amorphous InGaZnO4, In atom (neighbours O at 2.02, 2.10, 2.16, 2.17 and 2.22 Å; nearest metal Ga at 2.92 Å; 2.42 Å from the defect) at an O vacancy (charge +2; the missing O was bonded to 3 In and 1 Ga; nearest metals Ga at 2.1 Å, In at 2.3 Å, In at 2.4 Å, In at 2.5 Å and Zn at 3.1 Å) by DFT (r2SCAN) (remark: not checked against measurements; a learned potential made the glass; includes a lasting rearrangement of the glass; without the cell's charged background, about 0.2 eV higher per unit of positive charge; with the core hole its sign may differ) => initial-state In 1s core-level binding energy shift relative to the In average in the defect-free film 0.35 eV, defect-induced initial-state shift in the In 1s binding energy of the same atom 0.65 eV